{"formula": "KICl2", "sg": "R-3m", "xc": "r2SCAN meta-GGA", "magnetic moment per atom [Bohr magnetons per atom]": 0.00}
{"formula": "Li2Mg2HfTeSe4", "sg": "C2/m", "xc": "r2SCAN meta-GGA", "magnetic moment per atom [Bohr magnetons per atom]": 0.00}
{"formula": "LiP3S2", "sg": "P2_1/m, monoclinic", "xc": "r2SCAN meta-GGA", "magnetic moment per atom [Bohr magnetons per atom]": 0.00}
{"formula": "Na4HgP2", "sg": "R-3m, rhombohedral", "xc": "optB86b-vdW", "magnetic moment per atom [Bohr magnetons per atom]": 0.00}
{"formula": "YbZn", "sg": "Cmcm, orthorhombic", "xc": "r2SCAN meta-GGA", "magnetic moment per atom [Bohr magnetons per atom]": 0.00}
{"formula": "B11 TiCu", "xc": "DFT (PBEsol)", "magnetic moment per atom [Bohr magnetons per atom]": 0.00}
{"formula": "CsW4S8", "sg": "P-6m2, hexagonal", "xc": "r2SCAN+rVV10", "magnetic moment per atom [Bohr magnetons per atom]": 0.00}
{"formula": "KBeB3N4", "sg": "P1, triclinic", "xc": "r2SCAN meta-GGA", "magnetic moment per atom [Bohr magnetons per atom]": 0.00}
{"formula": "Rb2K5BH4", "sg": "I-4m2, tetragonal", "xc": "DFT (PBEsol)", "magnetic moment per atom [Bohr magnetons per atom]": 0.00}
{"formula": "Ac2Hf3O9", "sg": "Pmma, orthorhombic", "xc": "r2SCAN meta-GGA", "magnetic moment per atom [Bohr magnetons per atom]": 0.00}
{"formula": "MoFeGa6", "sg": "Pmn2_1, orthorhombic", "xc": "r2SCAN meta-GGA", "magnetic moment per atom [Bohr magnetons per atom]": 0.00}
{"formula": "SiHBr", "sg": "C2/m, monoclinic", "xc": "r2SCAN+D4", "magnetic moment per atom [Bohr magnetons per atom]": 0.00}
{"formula": "V3CoSi4", "sg": "R3", "xc": "DFT (PBEsol)", "magnetic moment per atom [Bohr magnetons per atom]": 0.00}
{"formula": "LiSrGaH6", "sg": "F-43m, cubic", "xc": "r2SCAN+rVV10", "magnetic moment per atom [Bohr magnetons per atom]": 0.00}
{"formula": "RbNa2Bi", "sg": "Pmmn, orthorhombic", "xc": "r2SCAN+rVV10", "magnetic moment per atom [Bohr magnetons per atom]": 0.00}
{"formula": "NbTeSe", "sg": "P3m1, trigonal", "xc": "r2SCAN meta-GGA", "remark": "the magnetic order is undecided", "magnetic moment per atom [Bohr magnetons per atom]": 0.00}
{"formula": "LiMoSe2", "sg": "P-1, triclinic", "xc": "r2SCAN meta-GGA", "magnetic moment per atom [Bohr magnetons per atom]": 0.00}
{"formula": "Ca3MgNb2O9", "sg": "P3c1, trigonal", "xc": "r2SCAN meta-GGA", "magnetic moment per atom [Bohr magnetons per atom]": 0.00}
{"formula": "Ta2MoRe", "sg": "Fm-3m, cubic", "xc": "DFT (PBEsol)", "magnetic moment per atom [Bohr magnetons per atom]": 0.00}
{"formula": "KAgO2", "sg": "Cmcm", "xc": "r2SCAN meta-GGA", "magnetic moment per atom [Bohr magnetons per atom]": 0.00}
{"formula": "silicon diphosphide", "sg": "P-42_1m, tetragonal", "xc": "HSE06 hybrid DFT", "magnetic moment per atom [Bohr magnetons per atom]": 0.00}
{"formula": "Ti5SiSb2", "sg": "I4/mcm, tetragonal", "xc": "r2SCAN meta-GGA", "magnetic moment per atom [Bohr magnetons per atom]": 0.00}
{"formula": "Be7SiN6", "sg": "P31m, trigonal", "xc": "r2SCAN meta-GGA", "magnetic moment per atom [Bohr magnetons per atom]": 0.00}
{"formula": "CuAlP4", "sg": "P4_3, tetragonal", "xc": "r2SCAN meta-GGA", "magnetic moment per atom [Bohr magnetons per atom]": 0.00}
{"formula": "Li3TiS3Br", "sg": "Pmm2, orthorhombic", "xc": "r2SCAN+rVV10", "magnetic moment per atom [Bohr magnetons per atom]": 0.00}
{"formula": "MgBeSi2C3", "sg": "P6_3/mmc, hexagonal", "xc": "r2SCAN meta-GGA", "magnetic moment per atom [Bohr magnetons per atom]": 0.00}
{"formula": "HgGaF4", "sg": "P-1", "xc": "r2SCAN meta-GGA", "magnetic moment per atom [Bohr magnetons per atom]": 0.00}
{"formula": "KNbBr6", "sg": "Cm, monoclinic", "xc": "r2SCAN+rVV10", "magnetic moment per atom [Bohr magnetons per atom]": 0.00}
{"formula": "K2LaF5", "sg": "P4/mmm, tetragonal", "xc": "r2SCAN+rVV10", "magnetic moment per atom [Bohr magnetons per atom]": 0.00}
{"formula": "AgAuS", "sg": "Pbcm, orthorhombic", "xc": "r2SCAN+rVV10", "magnetic moment per atom [Bohr magnetons per atom]": 0.00}
{"formula": "Tl2BaTiSe4", "sg": "I-42m, tetragonal", "xc": "r2SCAN meta-GGA", "magnetic moment per atom [Bohr magnetons per atom]": 0.00}
{"formula": "Cs2(CN)(N3)", "sg": "Pnma, orthorhombic", "xc": "r2SCAN meta-GGA", "magnetic moment per atom [Bohr magnetons per atom]": 0.00}